Computed values

the Nb adatom on Al-terminated D022 Al3Nb(110), ideal cut, lowest-energy termination; r²SCAN + transition-state theory with r²SCAN vibrations (remark: this method missed its lab check on pure metals' adatoms; its lowest form is Nb on Al's site plus Al adatom; may include the magnetism of the slab's underside; uses lower magnetic states in which it wasn't relaxed); lg D_defect (D in cm²/s, 300 °C, along [-110]): -11.0; log10 of the surface mass-transport diffusivity δD (cm³/s) at 100 °C along [-110], stoichiometric crystal: -51.7; log10 of the surface mass-transport diffusivity δD (cm³/s) at 300 °C along [-110], stoichiometric crystal: -36.9; log10 of the surface mass-transport diffusivity δD (cm³/s) at 400 °C along [-110], stoichiometric crystal: -32.8
clean Mo(110), surface Mo atom (bonded to 10 Mo, and to In of the adsorbate; level with the adsorbate-free surface's top heavy atom; one of 4 alike) beside reacted InMe3 (split into CH3In (on Mo) and 2 × CH3 (on Mo)), coverage 0.89 per nm²; RPBE ΔSCF on r²SCAN+rVV10 geometries (remark: its lab check passed, but had no case like this; other products may be lower); Mo 3d5/2 BE (vs. EF, one-point calibration to experiment): 227.56 eV; Mo 3d5/2 chemical shift referenced to the substrate's own Mo 3d5/2 line: -0.34 eV
the reaction SiHOCH(CH3)2* → CH3CH(CH3)O* + SiH* on Si-terminated C54-TiSi2(111); harmonic transition-state theory on r²SCAN+rVV10//rev-vdW-DF2 (remark: the same calculation in rev-vdW-DF2 missed its lab check on barriers); log10 kf(200 °C) in s⁻¹: 4.5; log10 kf(300 °C) in s⁻¹: 5.8; log10 kf(400 °C) in s⁻¹: 6.7; log10(k_rev/s⁻¹) at 300 °C, per site at unit coverages: 7.8
rearranged, otherwise clean β-Ga2O3(010) slab with HBr adsorbed at an areal density of 10.2 nm⁻², removal of one surface atom as GaBr3(g), 1.37 nm² cell; HSE06//r²SCAN+rVV10 (remark: not checked against measurements; a rebuilt layer, which a real surface needn't reach; an upper bound); removal energy of the most easily removed site found, with surface species providing any ligands: 0.16 eV
indium(III) antimonide (InSb) [F-43m], slip by 1/2[1-10] on the (111) plane, in the shuffle set; HSE06 on r²SCAN geometries (remark: not checked against measurements; the cell has little or no gap); unstable stacking-fault energy, relaxed only along the normal: 778 mJ/m²
W(110), with half a layer of O in threefold hollows (2×1), etch step *W + *OH + HCl(g) → *W-Cl + H2O(g) (HCl turning OH into H2O; once the site has reacted with 1 HCl), 1.13 nm² cell; r²SCAN+rVV10 (remark: not checked against measurements); adsorption energy before reaction (negative if bound): -0.49 eV; energy of reaction between the separated reactants and the separated products: -0.12 eV; energy of the separated products relative to the separated reactants, at the most favourable site found: -0.41 eV; reaction energy to the adsorbed products, referenced to the separated reactants, excluding desorption: -0.86 eV
diamond cubic silicon [Fd-3m], technetium interstitial defect, charge -1, spin 1, about Td symmetry, nucleus: Si with 4 Si at 2.36 Å, 6.08 Å from the atom with the most spin, mean of 24 alike; DD-PBE0 on HSE06 geometries (remark: sensitive to the k-mesh); spin density integrated over the atom's Voronoi cell: 0.005 electrons
aqueous species Ca(NH3)(OH)(H2O)4⁺, octahedral, singlet; B3LYP-D4/C-PCM with no outer waters; length of the O–H bond to the most positive H atom: 0.969 Å; zero-point energy correction: 368.9 kJ mol⁻¹; co-ordination number of the calcium centre: 6